Calculated properties

ErAl3(BO3)4 (space group R32) by DFT (r2SCAN) -> u_rms of O along c at 298 K 0.079 angstrom, u_rms of O perpendicular to c at 298 K 0.067 angstrom
jimboite (Mn3(BO3)2) by r²SCAN+U -> RMS atomic displacement (O, a axis, 298 K) 0.076 angstrom, u_rms(O) along b at 298 K 0.092 angstrom, u_rms of O along c at 298 K 0.083 angstrom
NdCrOS2 (space group C2/m) by DFT (r2SCAN) -> RMS atomic displacement (O, a axis, 298 K) 0.069 angstrom, u_rms(O) along b at 298 K 0.076 angstrom, u_rms of O along c at 298 K 0.078 angstrom, RMS atomic displacement (S, a axis, 298 K) 0.079 angstrom, u_rms(S) along b at 298 K 0.071 angstrom, u_rms of S along c at 298 K 0.073 angstrom
YIn(BO3)2 (space group #148) by DFT (r2SCAN) -> u_rms of Y along c at 298 K 0.068 angstrom, u_rms of Y perpendicular to c at 298 K 0.074 angstrom, u_rms of In along c at 298 K 0.068 angstrom, u_rms of In perpendicular to c at 298 K 0.065 angstrom, u_rms of B along c at 298 K 0.080 angstrom, u_rms of B perpendicular to c at 298 K 0.069 angstrom
K2NiVS4 (space group Fddd) by r²SCAN+rVV10 -> RMS atomic displacement (K, a axis, 298 K) 0.154 angstrom, u_rms(K) along b at 298 K 0.152 angstrom, u_rms of K along c at 298 K 0.161 angstrom, RMS atomic displacement (Ni, a axis, 298 K) 0.095 angstrom, u_rms(Ni) along b at 298 K 0.131 angstrom, u_rms of Ni along c at 298 K 0.144 angstrom
HfPN3 (space group #15) by DFT (r2SCAN) -> RMS atomic displacement (N, a axis, 298 K) 0.062 angstrom, u_rms(N) along b at 298 K 0.068 angstrom, u_rms of N along c at 298 K 0.064 angstrom
BaMn2V2O8 (space group I41/acd) by r²SCAN+U -> u_rms of Ba along c at 298 K 0.118 angstrom, u_rms of Ba perpendicular to c at 298 K 0.093 angstrom, u_rms of Mn along c at 298 K 0.078 angstrom, u_rms of Mn perpendicular to c at 298 K 0.085 angstrom, u_rms of V along c at 298 K 0.078 angstrom, u_rms of V perpendicular to c at 298 K 0.075 angstrom
M-ErTaO4 by DFT (r2SCAN) -> RMS atomic displacement (Er, a axis, 298 K) 0.061 angstrom, u_rms(Er) along b at 298 K 0.062 angstrom, u_rms of Er along c at 298 K 0.063 angstrom, RMS atomic displacement (Ta, a axis, 298 K) 0.056 angstrom, u_rms(Ta) along b at 298 K 0.061 angstrom, u_rms of Ta along c at 298 K 0.052 angstrom
γ-CoV2O6 (space group P-1) by r²SCAN+U -> RMS atomic displacement (Co, a axis, 298 K) 0.085 angstrom, u_rms(Co) along b at 298 K 0.074 angstrom, u_rms of Co along c at 298 K 0.068 angstrom, RMS atomic displacement (V, a axis, 298 K) 0.071 angstrom, u_rms(V) along b at 298 K 0.065 angstrom, u_rms of V along c at 298 K 0.069 angstrom
Mg2ZnAs2 (space group P3m1) by DFT (r2SCAN) -> u_rms of Mg along c at 298 K 0.113 angstrom, u_rms of Mg perpendicular to c at 298 K 0.119 angstrom, u_rms of Zn along c at 298 K 0.125 angstrom, u_rms of Zn perpendicular to c at 298 K 0.106 angstrom, u_rms of As along c at 298 K 0.095 angstrom, u_rms of As perpendicular to c at 298 K 0.094 angstrom
scheelite-type LiScF4 by DFT (r2SCAN) -> u_rms of Li along c at 298 K 0.132 angstrom, u_rms of Li perpendicular to c at 298 K 0.103 angstrom, u_rms of Sc along c at 298 K 0.072 angstrom, u_rms of Sc perpendicular to c at 298 K 0.082 angstrom, u_rms of F along c at 298 K 0.099 angstrom, u_rms of F perpendicular to c at 298 K 0.103 angstrom
Th(SO4)(OH)2 (space group #62) by DFT (r2SCAN) -> RMS atomic displacement (S, a axis, 298 K) 0.085 angstrom, u_rms(S) along b at 298 K 0.087 angstrom, u_rms of S along c at 298 K 0.080 angstrom, RMS atomic displacement (O, a axis, 298 K) 0.112 angstrom, u_rms(O) along b at 298 K 0.129 angstrom, u_rms of O along c at 298 K 0.124 angstrom
BaYTe2F (space group #123) by r²SCAN+rVV10 -> u_rms of Ba along c at 298 K 0.119 angstrom, u_rms of Ba perpendicular to c at 298 K 0.153 angstrom, u_rms of Y along c at 298 K 0.079 angstrom, u_rms of Y perpendicular to c at 298 K 0.091 angstrom, u_rms of Te along c at 298 K 0.141 angstrom, u_rms of Te perpendicular to c at 298 K 0.109 angstrom
NaSr3NbO6 (space group R-3c) by DFT (r2SCAN) -> u_rms of Na along c at 298 K 0.077 angstrom, u_rms of Na perpendicular to c at 298 K 0.111 angstrom, u_rms of Sr along c at 298 K 0.078 angstrom, u_rms of Sr perpendicular to c at 298 K 0.080 angstrom, u_rms of Nb along c at 298 K 0.063 angstrom, u_rms of Nb perpendicular to c at 298 K 0.062 angstrom
SrCeN2 (space group #166) by DFT (r2SCAN) -> u_rms of Sr along c at 298 K 0.077 angstrom, u_rms of Sr perpendicular to c at 298 K 0.082 angstrom, u_rms of Ce along c at 298 K 0.071 angstrom, u_rms of Ce perpendicular to c at 298 K 0.062 angstrom, u_rms of N along c at 298 K 0.086 angstrom, u_rms of N perpendicular to c at 298 K 0.096 angstrom
LaFeSi (space group #129) by DFT (r2SCAN) -> u_rms of La along c at 298 K 0.097 angstrom, u_rms of La perpendicular to c at 298 K 0.090 angstrom, u_rms of Fe along c at 298 K 0.097 angstrom, u_rms of Fe perpendicular to c at 298 K 0.101 angstrom, u_rms of Si along c at 298 K 0.114 angstrom, u_rms of Si perpendicular to c at 298 K 0.085 angstrom
RaNb2O6 (space group #14) by DFT (r2SCAN) -> RMS atomic displacement (Ra, a axis, 298 K) 0.070 angstrom, u_rms(Ra) along b at 298 K 0.093 angstrom, u_rms of Ra along c at 298 K 0.148 angstrom, RMS atomic displacement (Nb, a axis, 298 K) 0.059 angstrom, u_rms(Nb) along b at 298 K 0.065 angstrom, u_rms of Nb along c at 298 K 0.065 angstrom
La2ZnO4 (space group Pnma) by DFT (r2SCAN) -> RMS atomic displacement (La, a axis, 298 K) 0.073 angstrom, u_rms(La) along b at 298 K 0.070 angstrom, u_rms of La along c at 298 K 0.085 angstrom, RMS atomic displacement (Zn, a axis, 298 K) 0.090 angstrom, u_rms(Zn) along b at 298 K 0.114 angstrom, u_rms of Zn along c at 298 K 0.080 angstrom
9R-BaMnO3 (space group R-3m) by r²SCAN+U -> u_rms of Ba along c at 298 K 0.091 angstrom, u_rms of Ba perpendicular to c at 298 K 0.074 angstrom, u_rms of Mn along c at 298 K 0.056 angstrom, u_rms of Mn perpendicular to c at 298 K 0.060 angstrom, u_rms of O along c at 298 K 0.079 angstrom, u_rms of O perpendicular to c at 298 K 0.080 angstrom
BiSc(BO3)2 (space group #148) by DFT (r2SCAN) -> u_rms of O along c at 298 K 0.108 angstrom, u_rms of O perpendicular to c at 298 K 0.086 angstrom
Ti2CN (space group #123) by DFT (r2SCAN) -> u_rms of Ti along c at 298 K 0.053 angstrom, u_rms of Ti perpendicular to c at 298 K 0.055 angstrom, u_rms of C along c at 298 K 0.056 angstrom, u_rms of C perpendicular to c at 298 K 0.057 angstrom, u_rms of N along c at 298 K 0.056 angstrom, u_rms of N perpendicular to c at 298 K 0.059 angstrom
CsTi2Cl7 (space group #11) by r²SCAN+U+rVV10 -> RMS atomic displacement (Cs, a axis, 298 K) 0.174 angstrom, u_rms(Cs) along b at 298 K 0.165 angstrom, u_rms of Cs along c at 298 K 0.160 angstrom, RMS atomic displacement (Ti, a axis, 298 K) 0.130 angstrom, u_rms(Ti) along b at 298 K 0.114 angstrom, u_rms of Ti along c at 298 K 0.135 angstrom
Cu5Si (space group Cmmm) by DFT (r2SCAN) -> RMS atomic displacement (Cu, a axis, 298 K) 0.083 angstrom, u_rms(Cu) along b at 298 K 0.085 angstrom, u_rms of Cu along c at 298 K 0.082 angstrom, RMS atomic displacement (Si, a axis, 298 K) 0.079 angstrom, u_rms(Si) along b at 298 K 0.086 angstrom, u_rms of Si along c at 298 K 0.082 angstrom
YIrSn (space group #62) by DFT (r2SCAN) -> RMS atomic displacement (Sn, a axis, 298 K) 0.090 angstrom, u_rms(Sn) along b at 298 K 0.075 angstrom, u_rms of Sn along c at 298 K 0.077 angstrom